Calculations on the (010) S2 Sb1 Te3 Y6 surface (space group C2/m, No. 12) (slab thickness = 6.2 Å) with r2SCAN+rVV10 yield a density of states N(E) averaged over approximately E_F ± 0.2 eV of 0.630 states/eV per atom.
Calculations on V substituting for Te (site 1 of 2) in YAgTe2O8 (space group I-4) (1 in 8) with DD-r2SCANH (remark: doubtful: the run may have ended in a false, metastable or unconverged electronic or spin state) yield a computed largest energy gap near the Fermi level of 2.341 eV, a computed energy separation between the highest filled and lowest empty states of 0.000 eV and a maximum local spin moment of 0.265 μ_B.